1. ordered In0.5Ga0.5P (P3m1), neutral V_P defect (next to 4 In), 32-atom cell, μi = μi(pure element): AM05 (remark: doubtful: it includes the strain energy of another functional's geometry) defect formation enthalpy ΔHf 1.70 eV
2. ordered Hf0.5Zr0.5 (P-6m2), neutral Hf_Zr defect, 36-atom cell, Zr-rich growth conditions: PBEsol defect formation enthalpy ΔHf 0.01 eV
3. SnSi2Ge3 (Cm), neutral Sn_Si defect (next to 2 Ge, 1 Si and 1 Sn), 36-atom cell, μi = μi(pure element): SevenNet-0 (machine-learned potential) defect formation enthalpy ΔHf 0.32 eV
4. InCu7O4 (C2/m), neutral V_Cu defect (site 4 of 4), 24-atom cell, μi = μi(pure element): AM05 (remark: doubtful: it includes the strain energy of another functional's geometry) defect formation enthalpy ΔHf 0.34 eV
5. GeSi2N4 (Pm), neutral V_N defect (site 1 of 8), 28-atom cell, μi = μi(pure element): PBEsol defect formation enthalpy ΔHf 5.27 eV
6. alpha-TeO2, neutral V_O defect, 24-atom cell, Te-rich growth conditions: PBE (remark: doubtful: it includes the strain energy of another functional's geometry) defect formation enthalpy ΔHf 0.94 eV
7. TaSSe (P3m1), neutral V_Se defect (site 1 of 4), 36-atom cell, μi = μi(pure element): vdW-DF (remark: doubtful: it includes the strain energy of another functional's geometry) defect formation enthalpy ΔHf 2.48 eV
8. ordered Sn0.125Si0.875 (P-43m), neutral V_Sn defect, 32-atom cell, Si-rich growth conditions: PBE defect formation enthalpy ΔHf 3.84 eV
9. Cd4Zn2S3Se3 (P3m1), neutral V_Cd defect (site 4 of 4), 36-atom cell, μi = μi(pure element): PET-OMat-S (machine-learned potential) defect formation enthalpy ΔHf 3.50 eV
10. LaRu2P2 (I4/mmm), neutral V_P defect, 25-atom cell, μi = μi(pure element): PBE defect formation enthalpy ΔHf 3.81 eV
11. ZrPtSe3Te (P3m1), neutral Zr_Pt defect, 24-atom cell, μi = μi(pure element): optB88-vdW (remark: doubtful: it includes the strain energy of another functional's geometry) defect formation enthalpy ΔHf -2.00 eV
12. MnB2 (P6/mmm), neutral V_Mn defect, 24-atom cell, B-rich growth conditions: WC (remark: doubtful: it includes the strain energy of another functional's geometry) defect formation enthalpy ΔHf 0.41 eV
13. ordered Hf0.75Zr0.25O2 (P1), neutral V_O defect (site 1 of 8), 24-atom cell, μi = μi(pure element): PBEsol (remark: doubtful: it includes the strain energy of another functional's geometry) defect formation enthalpy ΔHf 6.42 eV
14. ordered MoS0.75Se0.75Te0.5 (Pm), neutral V_Te defect (site 1 of 2), 24-atom cell, μi = μi(pure element): r2SCAN+D3(BJ) defect formation enthalpy ΔHf 2.05 eV
15. Mo3SSe3Te2, neutral Se vacancy (site 2 of 3) in a sheet, 27-atom cell, from the pure elements: MACE-MPA-0 (machine-learned potential) defect formation enthalpy ΔHf 2.66 eV
16. ordered InP0.5Sb0.5 (R3m), neutral P_i defect, 28-atom cell, μi = μi(pure element): PET-OMat-S (machine-learned potential) defect formation enthalpy ΔHf 1.53 eV
17. Be24HfMn (C2/m), neutral V_Be defect (site 3 of 10), 26-atom cell, μi = μi(pure element): AM05 (remark: doubtful: it includes the strain energy of another functional's geometry) defect formation enthalpy ΔHf 1.51 eV
18. Ta3NbS8 (Cm), neutral S vacancy (site 4 of 4), 24-atom cell, from the pure elements: LDA (remark: doubtful: it includes the strain energy of another functional's geometry) defect formation enthalpy ΔHf 2.96 eV
19. NaTlO2 (R-3m), neutral V_Na defect, 28-atom cell, μi = μi(pure element): PBE defect formation enthalpy ΔHf 3.83 eV
20. Ca2CuO2Br2, neutral V_Ca defect in a sheet, 28-atom cell, μi = μi(pure element): PBEsol defect formation enthalpy ΔHf 6.26 eV
21. MgSn3Zn2O6 (Pm), neutral V_O defect (next to 3 Sn and 1 Zn), 24-atom cell, μi = μi(pure element): PBE+D3(BJ) defect formation enthalpy ΔHf 3.24 eV
22. In2Ga4As5Sb (P3m1), neutral V_As defect (site 1 of 5), 36-atom cell, μi = μi(pure element): PBEsol (remark: doubtful) defect formation enthalpy ΔHf 3.06 eV
23. NbSiC2 (P3m1), neutral Nb vacancy (site 1 of 2), 32-atom cell, from the pure elements: PET-OMAD-S (machine-learned potential) defect formation enthalpy ΔHf 3.81 eV
24. ScAl2InO6 (R3), neutral In_Sc defect, 40-atom cell, μi = μi(pure element): LDA (remark: doubtful: it includes the strain energy of another functional's geometry) defect formation enthalpy ΔHf 5.24 eV
25. TaSTe (I-4m2), neutral Ta vacancy, 24-atom cell, from the pure elements: LDA (remark: doubtful: it includes the strain energy of another functional's geometry) defect formation enthalpy ΔHf 2.76 eV
26. Al3V3N8 (Pm), neutral v_N defect (site 8 of 8), 28-atom cell, μi = μi(pure element): LDA (remark: doubtful: it includes the strain energy of another functional's geometry) defect formation enthalpy ΔHf 3.77 eV
27. AlTaO4 (C2/m), neutral Ta_Al defect, 36-atom cell, μi = μi(pure element): PBEsol defect formation enthalpy ΔHf 3.09 eV
28. half-Heusler MgAuSn, neutral V_Mg defect, 24-atom cell, μi = μi(pure element): r2SCAN+rVV10 (remark: doubtful: it includes the strain energy of another functional's geometry) defect formation enthalpy ΔHf 2.06 eV
29. ordered MgGa1.5Al0.5O4 (Imm2), neutral V_Mg defect, 28-atom cell, μi = μi(pure element): PW91 (remark: doubtful: it includes the strain energy of another functional's geometry) defect formation enthalpy ΔHf 8.68 eV
30. Ba2SrTi3O9 (Pmm2), neutral O vacancy (site 5 of 6), 30-atom cell, from the pure elements: PBE defect formation enthalpy ΔHf 5.43 eV
31. ordered Ge0.4Si0.6 (R-3m), neutral H_i defect, 30-atom cell, Si-rich growth conditions: rSCAN (remark: doubtful: it includes the strain energy of another functional's geometry) defect formation enthalpy ΔHf 1.57 eV
32. Zr3NbO8 (Pmm2), neutral V_Zr defect (site 2 of 2), 24-atom cell, μi = μi(pure element): MACE-MPA-0 (machine-learned potential) defect formation enthalpy ΔHf 8.86 eV